Computed values

compound & space group & case & method & remark & Li defect formation energy (reference: elemental bulk Li) [eV] \\
\hline
hexagonal Re & #194 & $\mathrm{Li_{Re}}$ center & optB86b-vdW on r²SCAN geometries & not checked against measurements & 1.54 \\